First-principles data

Calculations on a 2D sheet of TiReS4 (titanium rhenium sulfide) (-0.75% biaxial strain in its plane) with PBE yield a work function of 5.79 eV. Calculations on a 2D sheet of SnReS4 (tin rhenium sulfide) with PBEsol+SOC yield a work function of 5.52 eV. With PBE, we obtain for a 2D sheet of NbSe2 (niobium selenide) (on the lattice of MoSe2) a work function of 5.37 eV. Calculations on a 2D sheet of WS2 (tungsten sulfide) (+2% biaxial strain in its plane) with PBEsol+SOC yield a work function of 5.75 eV. With PBEsol, we obtain for a sheet of CdNiTiTe4 (+1% biaxial strain in its plane) (remark: doubtful) a work function of 4.66 eV. Calculations on a 2D sheet of TaSnTe4 (tantalum tin telluride) with PBEsol yield a work function of 4.94 eV. With r²SCAN, we obtain for a 2D sheet of GeBiGaTe4 (remark: doubtful) a work function of 4.91 eV. Calculations on a 2D sheet of TaSe2 (tantalum selenide) (+1.5% uniaxial strain along a shortest lattice vector) with PBE yield a work function of 5.40 eV.